Calculated properties

- MnFeIr6 [P4/mmm]: PBEsol (remark: doubtful) volumetric mass density 19.70 g/cm3, mean distance to the closest neighbouring atom 2.647 Å
- rhombohedral Cd5Zn3Se2Te6 [R3m, rhombohedral], neutral selenium self-interstitial, 48-atom supercell, elemental reference states: PBEsol E_form 0.68 eV
- monoclinic Cs3AgAuI [C2/c, monoclinic]: PBEsol (remark: doubtful) hole conductivity effective mass (directional harmonic mean) 1.026 m_e
- sphalerite-type CdSe: LDA calculated largest energy gap near the Fermi level 0.317 eV, calculated energy separation between the highest filled and lowest empty states 0.317 eV [measured: band gap 1.7 eV (sphalerite, 300 K, direct)]
- (1 0 0)-oriented tetragonal Pt2AgGa2 surface [P4/mbm, tetragonal], 11.1 Å slab: HSE06 calculated energy gap 0.00 eV
- rhombohedral Na3VO3S [R3c, rhombohedral], nitrogen-for-sulfur substitution, 1 out of 4: PBEsol (remark: doubtful: two programs disagree under PBEsol) maximum atom-resolved spin moment 0.480 μ_B
- (10-10)-oriented trigonal Ba2SrS3 surface [P-3m1, trigonal], 7.6 Å slab: AM05 CBM depth below vacuum 1.86 eV
- (10-11)-oriented rhombohedral Ce2SeF4 surface [R-3m, rhombohedral], 3.5 Å slab: SOGGA (remark: doubtful: it includes the strain energy of another functional's geometry) surface energy 0.65 J/m²
- monoclinic La4SnAsS2 [P2/m, monoclinic], lead-for-arsenic substitution, 1 out of 4: HSE06 electronic DOS in a window of about ±0.4 eV centered on the Fermi energy 0.260 states/eV per atom
- (1 0 0)-oriented orthorhombic Ca3Zn surface [Pnma, orthorhombic], 7.9 Å slab: r2SCAN electronic DOS in a window of about ±0.2 eV centered on the Fermi energy 1.015 states/eV per atom
- tetragonal LaCu2GeSi [I4mm, tetragonal]: r²SCAN+rVV10 electronic DOS in a window of about ±0.4 eV centered on the Fermi energy 0.269 states/eV per atom
- AgBSe2, isolated sheet: r2SCAN ionization potential 5.75 eV
- ZnVO3 [Pnma], (001) surface, 7.5 Å film: HSE06 (remark: doubtful) calculated energy gap 0.93 eV
- tetragonal ZnTa2O6 [P42/mnm, tetragonal]: HSE06 calculated largest energy gap near the Fermi level 4.421 eV, calculated energy separation between the highest filled and lowest empty states 4.421 eV [measured: ZnTa2O6 (Pbcn): band gap 4.36 eV]
- tetragonal ScSbO4 [I41md, tetragonal], neutral antimony vacancy, supercell size: 24 atoms: r2SCAN calculated largest energy gap near the Fermi level 1.148 eV, calculated energy separation between the highest filled and lowest empty states 0.267 eV
- tetragonal Zn2PBr [I-42d, tetragonal], neutral bromine-on-phosphorus antisite defect, supercell size: 32 atoms: HSE06 calculated largest energy gap near the Fermi level 2.405 eV, calculated energy separation between the highest filled and lowest empty states 0.000 eV